DFT results

| crystal | space group | case | functional | remark | result | expt. |
|---|---|---|---|---|---|---|
| Fe2CaSi2 | Fmmm | - | r²SCAN | doubtful | bulk modulus B 101 GPa | - |
| AlCu3Ni4 | I4/mmm | (100) face, film 3.6 angstroms in thickness | EAM (force field) | - | E_surf 1.63 J/m² | - |
| Cu2CaSrCl8 | I422 | - | LDA | - | density of states N(E) averaged over approximately EF ± 0.4 eV 0.360 states/eV per atom; spin polarization P close to the Fermi level -1.76 %; highest spin magnetic moment among all atomic sites 0.262 Bohr magnetons | - |
| GaInNAs | Pmm2 | Vac_As⁰ center, supercell size: 32 atoms, reference: pure elements | LDA | doubtful: it includes the strain energy of another functional's geometry | formation enthalpy 0.01 eV | - |
| Na2TiF6 | P-31m | neutral Ti-on-Na antisite, 27-atom cell | rMS-RPBEl | - | net spin magnetic moment per cell 3 Bohr magnetons; highest spin magnetic moment among all atomic sites 1.055 Bohr magnetons | - |
| Zr2PdNiCu2Ga2 | P-4m2 | neutral Ni vacancy, 32-atom cell | GGA-PBEsol | - | density of states N(E) averaged over approximately EF ± 0.4 eV 0.453 states/eV per atom | - |
| black P | Cmce | - | vdW-DF2 | - | bulk modulus B 28 GPa | bulk modulus 30.4 GPa (black, 298 K, isothermal) |
| TiHf2SSe5 | P3m1 | Vac_Hf⁰ center (next to 3 S and 3 Se), 36 atoms/cell | HSE12s+SOC | doubtful: the cells may differ in a second way, such as a distortion that only some of them made, so their differences needn't come from the stated change | computed largest Eg near the Fermi energy 0.576 eV; computed ε(lowest unoccupied) − ε(highest occupied) 0.576 eV | - |